Calculated properties

rev-vdW-DF2 gives the elementary step CH$_{3}$C(O)O* + O* → CH$_{2}$C(O)O* + OH* on Ru(10-11) a breaking C-H bond distance at the TS of 1.49 Å, a d$_{TS}$(H-O), forming bond of 1.17 Å, a TS imaginary mode frequency with a frozen slab (absolute value) of 1127 cm^-1, a net Bader charge of the adsorbate at the transition state of -1.48 e and a ZPE correction to E$_{a}$,fwd of -0.16 eV.